DFT results

1. BaNd2S4 (Pnma, no. 62): r2SCAN with independent particles and HSE06's gap, where absorption reaches 1 per μm (remark: 0.63 eV above the gap) photon energy at which the absorption coefficient reaches 1 μm⁻¹ 3.10 eV
2. BCa3O3Sb (P63/mmc, no. 194), gap: G0W0, wavelength: 589, thickness: 500: r2SCAN with independent particles and G0W0's gap, where absorption reaches 1 per μm (remark: by direct transitions alone, 0.22 eV above the indirect gap) photon energy at which the absorption coefficient reaches 1 μm⁻¹ 3.87 eV
3. As2Se2S (C2/m): r2SCAN with independent particles and HSE06's gap, where absorption reaches 1 per μm (remark: by direct transitions alone, 0.11 eV above the indirect gap) photon energy at which the absorption coefficient reaches 1 μm⁻¹ 1.22 eV
4. Ca2O8Sn3 (C2/m, no. 12): r2SCAN with independent particles and HSE06's gap, where absorption reaches 1 per μm (remark: by direct transitions alone, 0.39 eV above the indirect gap) photon energy at which the absorption coefficient reaches 1 μm⁻¹ 4.76 eV
5. LiMnO4Ti (Imma, no. 74): r2SCAN+U with independent particles and r2SCAN+U's gap, where absorption reaches 1 per μm photon energy at which the absorption coefficient reaches 1 μm⁻¹ 1.43 eV
6. Al3As2CuSe2 (P-4m2, no. 115), gap: HSE06, wavelength: 1550, thickness: 500: r2SCAN with independent particles and HSE06's gap, where absorption reaches 1 per μm photon energy at which the absorption coefficient reaches 1 μm⁻¹ 2.24 eV
7. zincospiroffite (O8Te3Zn2), gap: HSE06, wavelength: 589, thickness: 500: r2SCAN with independent particles and HSE06's gap, where absorption reaches 1 per μm photon energy at which the absorption coefficient reaches 1 μm⁻¹ 4.75 eV
8. Ba8CuO24W3Y4 (I4/mmm, no. 139): r2SCAN+U with independent particles and r2SCAN+U's gap, where absorption reaches 1 per μm (remark: by direct transitions alone, 1.09 eV above the indirect gap) photon energy at which the absorption coefficient reaches 1 μm⁻¹ 2.56 eV
9. CrIn3O6 (Ia-3, no. 206), gap: own, wavelength: 589, thickness: 500: r2SCAN+U with independent particles and r2SCAN+U's gap, where absorption reaches 1 per μm (remark: 1.00 eV above the gap) photon energy at which the absorption coefficient reaches 1 μm⁻¹ 3.13 eV
10. SSb2Te2 (R-3m, no. 166): r2SCAN+D4 with independent particles and HSE06's gap, where absorption reaches 1 per μm (remark: 0.37 eV above the gap) photon energy at which the absorption coefficient reaches 1 μm⁻¹ 0.87 eV
11. O6PbTi2 (Pbcn, no. 60): r2SCAN with independent particles and HSE06's gap, where absorption reaches 1 per μm (remark: by direct transitions alone, 0.19 eV above the indirect gap) photon energy at which the absorption coefficient reaches 1 μm⁻¹ 3.62 eV
12. Cs2Te2 (Pbam, no. 55), gap: HSE06, wavelength: 589, thickness: 500: r2SCAN with independent particles and HSE06's gap, where absorption reaches 1 per μm (remark: by direct transitions alone, 0.43 eV above the indirect gap) photon energy at which the absorption coefficient reaches 1 μm⁻¹ 2.30 eV
13. Ga3In2O12Y3 (Ia-3d, no. 230): an independent-particle absorption spectrum (r2SCAN, shifted to HSE06's gap) (remark: 0.38 eV above the gap) photon energy at which the absorption coefficient reaches 1 μm⁻¹ 4.94 eV
14. As2Si (Pnma, no. 62): r2SCAN+D4 with independent particles and HSE06's gap, where absorption reaches 1 per μm photon energy at which the absorption coefficient reaches 1 μm⁻¹ 1.95 eV
15. Al2O3 (Pbcn, no. 60): r2SCAN with independent particles and HSE06's gap, where absorption reaches 1 per μm photon energy at which the absorption coefficient reaches 1 μm⁻¹ 7.62 eV
16. pyrophanite (MnO3Ti), gap: HSE06, wavelength: 589, thickness: 500: r2SCAN+U with independent particles and HSE06's gap, where absorption reaches 1 per μm (remark: by direct transitions alone, 0.06 eV above the indirect gap) photon energy at which the absorption coefficient reaches 1 μm⁻¹ 3.64 eV
17. SrCo2(PO4)2 (P-3), gap: own, wavelength: 589, thickness: 500: r2SCAN+U with independent particles and r2SCAN+U's gap, where absorption reaches 1 per μm (remark: by direct transitions alone, 0.08 eV above the indirect gap) photon energy at which the absorption coefficient reaches 1 μm⁻¹ 4.12 eV
18. Ga2MgN4Si (I-42m, no. 121): an independent-particle absorption spectrum (r2SCAN, shifted to G0W0's gap) (remark: by direct transitions alone, 0.23 eV above the indirect gap) photon energy at which the absorption coefficient reaches 1 μm⁻¹ 4.86 eV
19. scheelite-type MoO4Sr (I41/a, no. 88): r2SCAN with independent particles and HSE06's gap, where absorption reaches 1 per μm photon energy at which the absorption coefficient reaches 1 μm⁻¹ 5.68 eV
20. In3AlP4 (P-43m): r2SCAN+rVV10 with independent particles and HSE06's gap, where absorption reaches 1 per μm photon energy at which the absorption coefficient reaches 1 μm⁻¹ 2.10 eV
21. AgFe2Mo3O12 (P-1, no. 2), gap: HSE06, wavelength: 589, thickness: 30: r2SCAN+U with independent particles and HSE06's gap, where absorption reaches 1 per μm photon energy at which the absorption coefficient reaches 1 μm⁻¹ 1.23 eV
22. CuCdAlTe3 (Cc): r2SCAN with independent particles and HSE06's gap, where absorption reaches 1 per μm photon energy at which the absorption coefficient reaches 1 μm⁻¹ 1.86 eV